According to PET-MAD-S 1.6 (machine-learned potential), orthorhombic C1 Mo1 N2 Nb2 (Amm2, No. 38) has a mean atomic volume of 10.8 A^3/atom.
At the r2SCAN+SOC level, MgCu2ZnGa2 (P-3m1) shows a mean atomic volume of 14.8 A^3/atom.
According to LDA, Sb3GaN4 (P3m1) has a mean atomic volume of 15.3 A^3/atom.
According to PBEsol, tetragonal Al1 Cu1 Mn1 (P4/nmm, No. 129) has a mean atomic volume of 11.7 A^3/atom.